Computed values

At the HISS level, the (100) face of Cd4SnSe5 (space group #139) (8.1 Å thick film) shows a calculated minimum direct band gap of 2.040 eV.

According to HSEsol, an atomically thin sheet of Na2ZrCl6 (space group #148) (4 monolayers) has a calculated minimum direct band gap of 4.973 eV.

At the r²SCAN+D3(BJ) level, the (100) face of In3P2As (space group #5) (18.9 Å thick film) shows a calculated minimum direct band gap of 1.127 eV.

At the HISS+SOC level, the (11-20) face of MgBeZnTe3 (space group #156) (4.2 Å thick film) shows a calculated minimum direct band gap of 3.228 eV.

According to HISS, CuBSSe (space group Cc) has a calculated minimum direct band gap of 2.795 eV.

According to HISS, ZrTi2Sn2Se10 (space group #12) has a calculated minimum direct band gap of 1.189 eV.

At the HISS level, the (110) face of MgZrN2 (space group #141) (14.1 Å thick film) shows a calculated minimum direct band gap of 2.384 eV.

At the PBEsol level, the (11-20) face of Ga4NP2Sb (space group #156) (9.5 Å thick film) shows a calculated minimum direct band gap of 0.670 eV.

According to HSE06, the (010) surface of BaAgSbSe3 (space group P21/m) (8.5 Å film) has a calculated minimum direct band gap of 1.783 eV.

According to PBEsol, the (110) face of SrIn2I4 (space group #12) (13.3 Å thick film) has a calculated minimum direct band gap of 2.572 eV.

At the GW (G₀W₀@PBEsol) level, an atomically thin sheet of AsSeCl (space group #11) (2 monolayers) shows a calculated minimum direct band gap of 2.069 eV.

According to HSE12, the (010) face of KBr3 (space group #2) (12.3 Å thick film) has a calculated minimum direct band gap of 2.022 eV.

At the MS1 level, the (11-20) face of BaSrSbI (space group #160) (4.9 Å thick film) shows a calculated minimum direct band gap of 1.726 eV.

At the HSE06 level, the (010) surface of RhSbO4 (space group P21/c) (6.9 Å film) shows a calculated minimum direct band gap of 2.235 eV.

According to HSE06, the (11-20) surface of Ba4SiGe (space group R-3m) (11.1 Å film) has a calculated minimum direct band gap of 0.368 eV.

According to HSEsol, the (100) face of CsKS (space group #129) (12.6 Å thick film) has a calculated minimum direct band gap of 2.459 eV.